Simulation summary

According to PBEsol, Ruddlesden-Popper Sr2SnO4 [I4/mmm] (-2% isotropic strain within the (001) plane) has a hole mass (harmonic mean over directions) of 1.288 m_e, an energy relative to the unstrained cell of 9.254 meV/atom and a mean in-plane stress, positive in tension of -4.990 GPa.

At the GLLB-SC level, cubic Cs3Sb (uniaxial strain ∥ [110]: +2.4%) (remark: doubtful) shows a hole mass (harmonic mean over directions) of 0.900 m_e.

According to PBEsol, Ba2TiSnO6 [Pmm2] (-1.6% uniaxial strain along [001]) (remark: doubtful) has a hole mass (harmonic mean over directions) of 1.098 m_e.

At the PBE level, Ge3Si3N8 [Cc] (remark: doubtful) shows a hole mass (harmonic mean over directions) of 1.393 m_e.

According to PBE, GaScAl2O6 [R3] (-1.6% isotropic strain within the (11-20) plane) has a hole mass (harmonic mean over directions) of 1.642 m_e, an energy relative to the unstrained cell of 6.062 meV/atom and a mean in-plane stress, positive in tension of -6.009 GPa.

According to PBE+D4, rocksalt RbF (-1% isotropic strain within the (110) plane) (remark: doubtful) has a hole mass (harmonic mean over directions) of 3.103 m_e.

At the PBE level, ZnCdSSe [Pm] (uniaxial strain ∥ [010]: -2%) shows a hole mass (harmonic mean over directions) of 0.246 m_e, an energy relative to the unstrained cell of 2.080 meV/atom and a uniaxial stress, positive in tension of -1.251 GPa.

At the PBE level, CdSiO3 [C2/m] (-4.5% biaxial (100) strain at constant perpendicular cell length) (remark: doubtful) shows a hole mass (harmonic mean over directions) of 1.824 m_e and an energy relative to the unstrained cell of 61.59 meV/atom.

According to r2SCAN+rVV10, h-BN [P6_3/mmc] (remark: doubtful) has a hole mass (harmonic mean over directions) of 1.010 m_e.

At the PBEsol level, a sheet of MoO3 (-1.5% in-plane biaxial strain) shows a hole mass (harmonic mean over directions) of 1.159 m_e and an energy relative to the unstrained cell of 5.445 meV/atom.

According to PBEsol, PbH2GeO4 [I-42d] has a hole mass (harmonic mean over directions) of 1.916 m_e.

At the mBJ level, PbCdTe2 [P3m1] (under 1 GPa) shows a hole mass (harmonic mean over directions) of 0.458 m_e.

According to r2SCAN, orthorhombic MgSiN2 [Pna2_1] (+2% isotropic strain within the (010) plane) has a hole mass (harmonic mean over directions) of 1.462 m_e, an energy relative to the unstrained cell of 8.130 meV/atom and a mean in-plane stress, positive in tension of 6.169 GPa.

At the r2SCAN+D3(BJ) level, SiO2 [Fd-3m] (remark: doubtful) shows a hole mass (harmonic mean over directions) of 1.545 m_e.

According to PBEsol, YScGaN3 [P3m1] has a hole mass (harmonic mean over directions) of 0.648 m_e.

According to PBEsol, AgCrO2 [P2/m] (remark: doubtful) has a hole mass (harmonic mean over directions) of 2.483 m_e.